Calculated properties

According to PBEsol with a finer k-mesh on r2SCAN+rVV10 geometries, a zero-bias MIM junction of FE Hf<sub>0.5</sub>Zr<sub>0.5</sub>O<sub>2</sub>(111) (Pca2_1) with Ru(0001) on both sides (6 cation planes thick, ordered alloy, hcp Ru strained to fit the film, abrupt single-domain model, polarization counted from cubic fluorite, with V in place of all the outermost cations and 1/2 O added for each outermost cation at its top interface, polarized toward the top interface) (remark: the same calculation in HSE06 missed its lab check; sensitive to spin; the film became distorted at an interface) has an electron injection barrier at the electrode from which the polarization points away of 1.64 eV, a φ<sub>Bn</sub> at the interface where P points from the film into the electrode of 2.34 eV, a hole barrier height for polarization directed away from the interface of 2.37 eV and a hole Schottky barrier height with polarization pointing toward the interface of 1.66 eV.

At the HSE06 level, the H<sub>i</sub>–V<sub>Sb</sub> pair in gallium antimonide-I (lowest-energy structure taken separately for each charge) (remark: not checked against measurements) shows an ε(+2/0) − E<sub>VBM</sub> at ΔV/V = -1.5% (hydrostatic) of 0.160 eV, an ε(+2/0) − E<sub>VBM</sub> at ΔV/V = +1.5% (hydrostatic) of 0.333 eV, a defect level (+2/0) above E<sub>v</sub> with +2% biaxial strain in the (001) plane, in the energetically preferred orientation of 0.197 eV, a thermodynamic transition level (+2/0) relative to the valence band maximum, uniaxial stress along [110] giving -1% strain, energetically preferred orientation of 0.101 eV and a thermodynamic transition level (+2/0) relative to the valence band maximum, uniaxial stress along [110] giving +1% strain, energetically preferred orientation of 0.232 eV.

According to HSE06 on r2SCAN geometries, an O atom (bonded to 3 In and 1 Zn at 2.00 to 2.31 Å) in non-crystalline In-Zn oxide of metal composition In:Zn = 1:1 (quenched sample no. 6, free of defects) (remark: such values missed their lab check; a learned potential made the glass; the sign means little, as η is near 1) has a C_Q(¹⁷O) of -3.15 MHz.

At the r2SCAN level, the 10 non-hydroxyl O atoms (those within 4 Å of the defect) at interstitial H (charge -1; as a hydroxyl; nearest metals In at 2.6 Å, In at 2.7 Å, In at 2.9 Å, In at 3.2 Å and In at 3.2 Å) in In<sub>2</sub>O<sub>3</sub> in the amorphous state (remark: not checked against measurements; a learned potential made the glass; metals trap two of the electrons, and in HSE06 such forms are almost never as stable as charge +1; includes a lasting rearrangement of the glass; without the cell's charged background, about 0.2 eV higher per unit of positive charge) shows a mean initial-state O 1s core-level shift (CLS) in binding energy vs. the same atoms without the defect of 0.19 eV.

According to HSE06, Li on Ga's site next to interstitial Li in wurtzite GaN (P63mc) (in its lowest form at each charge) (remark: not checked against measurements) has a lowest eigenvalue of the elastic dipole tensor in charge state +1, with the Fermi level at the VBM (positive for lattice expansion) of 5.8 eV, an intermediate principal double-force moment of the defect (elastic dipole, positive = expansive), charge +1, Fermi level at the top of the valence band of 10.5 eV and a P<sub>max</sub>(q = +1, E<sub>F</sub> = E<sub>VBM</sub>), largest eigenvalue of the elastic dipole tensor (positive = expansion) of 11.0 eV.

According to r2SCAN-D4//ωB97X-D3(BJ), the gas-phase dissociative ionization e⁻ + SbCl3(NHMe2) → SbCl2(NHMe2) + Cl⁺ + 2 e⁻ (remark: not checked against measurements) has a thermochemical threshold at 0 K of 16.54 eV.

At the ωB97X-D3(BJ) level, an intermediate of the gas-phase protolysis Sc(Me-amd)Cp2 + HCl → ScCp2Cl + HMe-amd (singlet, whose only reacting bonds are the old Sc-N and the new H-N; HMe-amd: N,N'-dimethylacetamidine, Me-amd: N,N'-dimethylacetamidinate) shows a relative entropy at 298 K and 1 bar (vs. separated reactants) of -166.6 J/(mol K) and a total Hirshfeld charge of the reactant 1 fragment of 0.45 e.

At the ωB97M-V//ωB97X-D3(BJ) level, the gas-phase dissociative electron attachment e⁻ + Te(NH2)(OtBu) → Te(OtBu) + NH2⁻ (remark: not checked against measurements) shows a thermochemical threshold at 0 K of 1.72 eV.

According to DD-r2SCAN, the C<sub>i</sub>–Sn<sub>Si</sub> pair in diamond cubic silicon (Fd-3m) (total magnetization (μB): 0 for q = 0, 1 for q = -1) (remark: such values missed their lab check) has a vertical transition energy for radiative electron capture, initial charge state 0 of 0.07 eV, a vertical optical ionization energy, electron to the conduction band, initial charge state -1 of 0.26 eV, a vertical emission energy for radiative capture of a hole by the defect in charge state -1 of 0.89 eV and a vertical valence-band-to-defect transition energy, initial charge 0 of 1.08 eV.

At the r2SCAN level, decohesion between adjacent (10-11) planes in LiTaO<sub>3</sub> (lithium tantalate) (R3c) (LiNbO<sub>3</sub> structure type, corrugated cleavage plane, 0.60 Å interlock, both surfaces O-terminated) (remark: this cut was chosen for its relaxed work, and a flat one may break fewer bonds) shows a number of broken bonds per unit area of 32.2 per nm².

At the r2SCAN+rVV10 with HSE06 band edges level, In on Bi's site in rhombohedral Bi2Te3 (R-3m) (with the pure elements as reservoirs) (remark: not checked against measurements) shows a ΔH<sub>f</sub> (E<sub>F</sub> = E<sub>VBM</sub> + E<sub>g</sub>/2) of -0.18 eV and a lowest-formation-energy charge state at midgap of 0.00 e.

According to r2SCAN, an In atom (with a share of the trapped electrons; neighbours O at 2.08, 2.09 and 2.12 Å; nearest metal In at 2.77 Å; 3.54 Å from the defect) at interstitial H (charge -1; as a hydroxyl; nearest metals Zn at 2.5 Å, Zn at 2.5 Å, In at 2.7 Å, Zn at 2.7 Å and Zn at 2.8 Å) in a-In–Ga–Zn–O with cation ratio In:Ga:Zn = 1:1:4 (remark: not checked against measurements; a learned potential made the glass; metals trap two of the electrons, and in HSE06 such forms are almost never as stable as charge +1; includes a lasting rearrangement of the glass; without the cell's charged background, about 0.2 eV higher per unit of positive charge; with the core hole its sign may differ) has an In 1s binding energy shift in the initial-state approximation, relative to the In mean in the pristine film of 0.20 eV and an In 1s binding energy shift in the initial-state approximation, relative to the same atom without the defect of 0.57 eV.

At the HSE06 level, interstitial H in amorphous In-Si-Zn-O with an In:Si:Zn atomic ratio of 3:1:2 (avg. over sites) (remark: a learned potential made the glass; not checked against measurements; the RPA puts such levels lower in energy; some of its traps are shallow in r2SCAN, and may ionise in a larger cell) shows a (+/−) charge transition level below the CBM of -0.55 eV and an E<sub>CBM</sub> − ε(+1/-1), with any energy-lowering hop made in each charge state of -0.55 eV.

At the BEEF-vdW on rescaled rev-vdW-DF2 geometries level, a single Pt-for-Ti substitution 5.1 Å under the mixed Si–Ti termination of Ti<sub>5</sub>Si<sub>3</sub>(0001) (remark: the same calculation in rev-vdW-DF2 missed its lab check on pure metals) shows a substitution energy of Pt for Ti relative to bulk Pt and bulk Ti of 0.36 eV.

At the r2SCAN on HSE06 geometries level, the F<sub>i</sub>–Cl<sub>C</sub> pair in 4H-silicon carbide (P6<sub>3</sub>mc) (4H polytype, charge +1, spin 1/2, on the hexagonal site of C, about C1 symmetry, nucleus: Cl with 4 Si at 2.06 to 2.55 Å and 1 F at 2.18 Å, part of the defect, 2.55 Å from the atom with the most spin) shows a quadrupolar coupling constant C<sub>Q</sub> of chlorine-35 of -16.9 MHz and an atomic spin population (Voronoi partitioning) of 0.022 electrons.

At the HSE06 (partly with r2SCAN force constants) + T-matrix and Boltzmann transport level, Ge on Te's site in ZnTe (F-43m) (charge -2, no free-carrier scattering, 1e20 defects/cm³) (remark: the same calculation in r2SCAN missed its lab check on dopants that give free carriers; the defect's scattering is probably a little low; the change in the bonds probably reaches beyond the atoms calculated) shows a lattice thermal conductivity κ<sub>L</sub> at 200 K of 21.3 W/mK, a lattice thermal conductivity κ<sub>L</sub> at 400 K of 10.7 W/mK and a lattice thermal conductivity κ<sub>L</sub> at 600 K of 6.75 W/mK.

At the ωB97M-V/SMD//B3LYP-D4 with 12 explicit outer waters and a learned potential's vibrations level, the aqueous conversion of [Ga(C6H15NO3)(H2O)5]³⁺ (octahedral, singlet, ligand bound by 1 alcohol O, protonated at alcohol O ×2 and amine N) to [Ga(C6H16NO3)(OH)(H2O)4]³⁺ (octahedral, singlet, ligand bound by 1 alcohol OH, protonated at alcohol O ×2, amine N and coordinated alcohol O) (balanced by liquid water; ligand, in any protonation state: triethanolamine) (remark: not checked against measurements; unsure by about 10 kJ/mol) shows a standard Gibbs free energy change at 25 °C of 25.0 kJ mol⁻¹.

At the HSE06 level, the Zr<sub>Al</sub>–Ge<sub>Al</sub> pair in α-alumina (R-3c) (charge +1, spin 1/2, about C3 symmetry, nucleus: O with 1 Ge at 1.82 Å and 3 Al at 1.88 to 2.06 Å, 1.82 Å from the atom with the most spin, mean of 3 alike) (remark: this charge is never the stable one) shows an isotropic ¹⁷O HFCC of -51.5 MHz, an anisotropic ¹⁷O hyperfine coupling constant b (A∥ = a + 2b) of -9.10 MHz, a ¹⁷O C<sub>Q</sub> of -4.05 MHz, a η<sub>Q</sub> of 0.74, an atomic spin population (Voronoi partitioning) of 0.051 electrons and a PAW-sphere s spin population of the atom of 0.006 electrons.

At the PW6B95-D3(BJ)//ωB97X-D3(BJ) level, the gas-phase proton-transfer reaction MoCl<sub>5</sub> + PH<sub>3</sub> → Mo(PH<sub>2</sub>)Cl<sub>4</sub> + HCl (remark: the same calculation in ωB97M-V missed its lab check on activation energies) shows an enthalpy of activation at 298 K (doublet pathway, from separated reactants) of 51.2 kJ mol⁻¹.

According to harmonic transition-state theory on optB88-vdW//rev-vdW-DF2, the reaction Al(CH3)3I* + Cu* → Al(CH3)2I* + Cu(CH3)* on Cu(111) (remark: the same calculation in rev-vdW-DF2 missed its lab check on barriers; an adsorbate has partly split; the path may rise further; only an estimate, as no saddle converged) has a base-10 logarithm of the per-site forward rate constant in s⁻¹ at 200 °C and unit coverages of 5.6, a base-10 logarithm of the per-site forward rate constant in s⁻¹ at 300 °C and unit coverages of 6.5 and a base-10 logarithm of the per-site forward rate constant in s⁻¹ at 400 °C and unit coverages of 7.1.

According to HSE06, a Cr<sub>Ti</sub> center in rutile titanium dioxide (P4<sub>2</sub>/mnm) (charge +1, spin 1/2, about C1 symmetry, nucleus: Ti with 6 O at 1.90 to 2.01 Å, 2.94 Å from the atom with the most spin) has an atomic spin population (Voronoi partitioning) of 0.006 electrons, a PAW-sphere s spin population of the atom of 0.002 electrons, a PAW-sphere p spin population of the atom of 0.002 electrons and a N<sub>d</sub>↑ − N<sub>d</sub>↓ in the atom's PAW sphere of 0.004 electrons.

According to RPBE, a single titanium adatom at the B-type step edge, with its triangular microfacet, on ruthenium (0001) has an energy change on moving from the terrace to the foot of the step of -0.467 eV.

According to r2SCAN on r2SCAN+rVV10 geometries, intact adsorbed aniline on bare h-La<sub>2</sub>O<sub>3</sub>(0001) (surface coverage 0.83 nm⁻²) has an adsorbate-induced vacuum level shift relative to the adsorbate-free surface of -0.11 eV.

According to r2SCAN, a Zn atom (bonded to 5 O; 3.73 Å from the defect) at an O vacancy holding one H (charge -1; as H on metal; the missing O was bonded to 2 In and 2 Zn; nearest metals Zn at 1.7 Å, Zn at 2.0 Å, In at 2.3 Å, In at 2.4 Å and Ga at 3.5 Å) in a-In–Ga–Zn–O with cation ratio In:Ga:Zn = 5:1:3 (remark: not checked against measurements; a learned potential made the glass; it may ionize in a larger cell; metals trap two of the electrons, and in HSE06 such forms are almost never as stable as charge +1; without the cell's charged background, about 0.2 eV higher per unit of positive charge; with the core hole its sign may differ) has a Zn 1s binding energy shift in the initial-state approximation, relative to the Zn mean in the pristine film of -0.05 eV and a Zn 1s binding energy shift in the initial-state approximation, relative to the same atom without the defect of 0.02 eV.

At the HISS level, a Si dangling bond (backed by three O) with added H near the interface of SiO2 on Si(001) under 1.5% biaxial tension (3.6 Å into the a-SiO<sub>2</sub> from interface 2) (remark: one site in one model; a lower structure may be missing; the same calculation in HSE06 missed its lab check) shows a H binding energy at fixed charge state q = 0 (free-atom reference, positive = bound) of 4.29 eV, a binding energy relative to an isolated H atom with the Fermi level at the Si valence band maximum (positive = bound) of 4.12 eV, a dissociation energy to release a free H atom with the Fermi level at midgap of Si (positive if bound) of 4.29 eV and a binding energy relative to an isolated H atom with the Fermi level at the Si conduction band minimum (positive = bound) of 4.29 eV.

At the rev-vdW-DF2 level, the band of the Si-O stretch of O bonded to Ru and Si (the higher in wavenumber of 2 such; one mode per cell) at the reacting site after the step O-H* + O-Ru(C5H5)* → (O)2Ru* + CpH (earlier: RuCp2 binds at O-H and loses Cp as CpH) on amorphous SiO<sub>2</sub> with a surface OH density of 4.1 nm⁻² (A<sub>cell</sub> = 1.5 nm²) (remark: such values missed their lab check in r2SCAN+rVV10; one small patch, and a learned potential made the glass; the product may have lower forms) shows a harmonic wavenumber of 999 cm-1.

At the DD-PBE0 level, interstitial F in amorphous In-Ga-Zn-O with an In:Ga:Zn atomic ratio of 2:1:1 (at a site where it sits at charge -1 as a fluoride ion, F bonded to In at 2.14 Å, Zn at 2.26 Å and Ga at 2.30 Å, E<sub>F</sub> at the CBM, referenced to ½F<sub>2</sub>) (remark: a learned potential made the glass; not checked against measurements; one site in one model; includes a lasting rearrangement of the glass) shows a formation energy of the defect in the -1 charge state of -3.42 eV.

According to rev-vdW-DF2, the dissociation of adsorbed SiH<sub>3</sub>Cl into adsorbed SiH<sub>2</sub>Cl and H on the I-covered, Si-terminated NbSi<sub>2</sub>(10-12) surface (5.2 I nm⁻²) (lateral cell area: 1.53 nm²) (remark: the saddle has no imaginary mode on a rigid slab; the layer rearranges into a higher form than its reference, and a lower one may exist; getting through the layer probably has a higher barrier) has a r(Si···H) of the scissile bond in the transition structure of 2.08 Å, a transition-state net Bader charge of the adsorbate of -0.80 e and a ZPE correction to the forward barrier of -0.09 eV.

According to r2SCAN+rVV10, the reaction O-Sn(NMe2)3* + H2O → O-Sn(NMe2)2(OH)* + HNMe2 (co-reactant's ligand exchange; following O-H* + Sn(NMe2)4 → O-Sn(NMe2)3* + HNMe2; the grafted Sn is bonded to one O and one OH of the surface) on hydroxylated β-Ga2O3(010), with 5.8 terminal OH and 5.8 bridging OH per nm² (1.37 nm² cell) (remark: this method missed its lab check on barriers; a higher saddle may lie on the way; the reference surface relaxed to a lower form; the saddle may be that of another motion) has an activation energy from the adsorbed state of 1.35 eV, a ΔE‡ measured from the infinitely separated reactants of 0.50 eV and a backward barrier from the adsorbed products of 0.66 eV.

At the HSE06-D3(BJ)//r2SCAN+rVV10 level, the etch step F2(g) → F (on 1 O) + F (on 1 Sn) (F2 breaking its F-F bond) on SnO<sub>2</sub>(110) (rutile, P4_2/mnm, clean surface) (1.29 nm² slab model) (remark: not checked against measurements; sensitive to the slab's thickness) shows a ΔE (separated reactants → product) of -2.79 eV.

At the r2SCAN level, CdS (P63mc) (wurtzite structure) shows a unit-cell edge length a of 4.162 Å and a c-axis length of 6.763 Å.

At the ωB97M-V/SMD//B3LYP-D4 level, the aqueous cleavage of the Hf-N bond of HfF3-NH2 (a cluster model of the oxidised surface of a nitride of Hf) by acid hydrolysis with H3O⁺ (3 further explicit waters, etchant at 1 mol/L, hydrolysis) (remark: this method missed its lab check; the metal has fewer neighbors than in many solids, so may react far more easily than its film; the metal may hold too few waters; ωB97M-V's barriers on metals are below measured ones) shows a Δ‡G at 25 °C (greatest increase from the reactants or any preceding local minimum) of 43.3 kJ mol⁻¹ and a log10 of the pseudo-first-order Eyring rate constant per bond in s⁻¹ at 25 °C and 1 mol/L etchant of 5.2.